Task: estimate the PBE0-D3(BJ)/SMD//B3LYP-D4 result for the aqueous cleavage of the Si-O bond of SiH2(SiH3)-OH (a cluster model of silicon) by F⁻ (3 further explicit waters, etchant at 1 mol/L, associative path) (remark: this method missed its lab check; rough, as its top isn't a saddle).
Answer: ΔG‡ at 25 °C (maximum rise in G from the reactants or any prior minimum) 81.2 kJ mol⁻¹ and log10 of the Eyring rate constant per bond (s⁻¹) at 25 °C and 1 M etchant -1.4

Q: What does PBE0-D3(BJ)/SMD//B3LYP-D4 give for the rupture of the Si–N linkage of Si(NH<sub>2</sub>)<sub>2</sub>(OH)–NH<sub>2</sub> (a molecular model of silicon nitride) by HF and H<sub>3</sub>O⁺ acting together in water (1 M pre-complexed etchant, +3 explicit H2O, associative route) (remark: this method missed its lab check; another path, with a much lower barrier, may be taken instead; ωB97M-V's Si-N barriers are far below those from measured etch rates)?
A: The ΔG‡ at 25 °C (maximum rise in G from the reactants or any prior minimum) is 50.4 kJ mol⁻¹ and the log10(k<sub>Eyring</sub>/s⁻¹) per bond at 25 °C with 1 mol/L pre-associated etchant is 4.0.

Q: What does LC-ωPBE-D3(BJ)/SMD//B3LYP-D4 give for the combined attack of H<sub>3</sub>PO<sub>4</sub> and H<sub>3</sub>O⁺ on a Si(OSiH<sub>3</sub>)(OH)<sub>2</sub>-OSiH<sub>3</sub> cluster representing SiO<sub>2</sub> with Si–O bond rupture in aqueous medium (explicit solvation by 3 extra waters, 1 molar etchant in preassociated form, associative channel, distinct from the lowest channel identified) (remark: this method missed its lab check)?
A: The ΔG‡ at 25 °C (maximum rise in G from the reactants or any prior minimum) is 66.3 kJ mol⁻¹.

Task: estimate the ωB97M-V/SMD//B3LYP-D4 result for the aqueous cleavage of the Si-Si bond of SiH2(OH)-SiH2OH (a cluster model of silicon) by water (3 further explicit waters, in pure water, associative path) (remark: this method missed its lab check).
Answer: ΔG‡ at 25 °C (maximum rise in G from the reactants or any prior minimum) 107.7 kJ mol⁻¹ and lg(k/s⁻¹) per bond from Eyring theory in pure H2O at 25 °C -6.1

Q: What does LC-ωPBE-D3(BJ)/SMD//B3LYP-D4 give for the aqueous cleavage of the Si-Si bond of SiH2-SiH2 in the ring SiH2(SiH2)3 (a cluster model of amorphous silicon) by F⁻ (3 further explicit waters, etchant at 1 mol/L, associative path) (remark: this method missed its lab check)?
A: The ΔG‡ at 25 °C (maximum rise in G from the reactants or any prior minimum) is 62.7 kJ mol⁻¹ and the log10 of the Eyring rate constant per bond (s⁻¹) at 25 °C and 1 M etchant is 1.8.

Q: What does ωB97M-V/SMD//B3LYP-D4 give for the aqueous wet-etch step in which water breaks the Si-F bond of the post-halogen-etch silicon model cluster SiH(SiH<sub>3</sub>)<sub>2</sub>-F (pure water, 3 explicit water molecules added, via the associative pathway) (remark: this method missed its lab check)?
A: The ΔG‡ at 25 °C (maximum rise in G from the reactants or any prior minimum) is 68.8 kJ mol⁻¹ and the lg(k/s⁻¹) per bond from Eyring theory in pure H2O at 25 °C is 0.7.

Q: What does ωB97M-V/C-PCM//B3LYP-D4 give for the aqueous oxidation of the Si-Si bond of Si(OH)3-SiH3 (a cluster model of silicon) by H2O2 (no further explicit waters, etchant at 1 mol/L, an alternative to the lowest path found, one-step oxidation) (remark: this method missed its lab check; a closed shell was kept, though an open one is lower; probably too high, as this functional overestimates saddles with a long O-O bond)?
A: The ΔG‡ at 25 °C (maximum rise in G from the reactants or any prior minimum) is 158.4 kJ mol⁻¹.

Q: What does ωB97M-V/C-PCM//B3LYP-D4 give for HCl-mediated Ge–O cleavage of Ge(OH)<sub>3</sub>-OSi(OH)<sub>3</sub> in water (cluster model for the oxide of SiGe) (1 M pre-complexed etchant, +3 explicit H2O, associative route) (remark: this method missed its lab check)?
A: The ΔG‡ at 25 °C (maximum rise in G from the reactants or any prior minimum) is 16.8 kJ mol⁻¹ and the log10(k<sub>Eyring</sub>/s⁻¹) per bond at 25 °C with 1 mol/L pre-associated etchant is 9.9.